Crystal  Space group  Case  Functional  Remark  Result
GaAl3P3As  -  thin (11-20)-oriented layer, ~10 Å thick, indexed on the ordered crystal's axes  optPBE-vdW  -  EA 4.1 eV
MgZn2Te3  P21, monoclinic  Al substituting for Zn (Al_{Zn}) (site 1 of 2), on 1 of 8 sublattice sites  HSE06 hybrid DFT  doubtful: it includes the strain energy of another functional's geometry  substitutional energy 1.6 eV
SrPdSb  P63/mmc  (11-20) surface, 11.2 Å film  BEEF-vdW  -  workfunction 4.2 eV
Cs4RuO4  I4/m  (001) surface, 8.8 Å film  DFT (PBEsol)  not the ground state  γ_surf 0.2 J m⁻²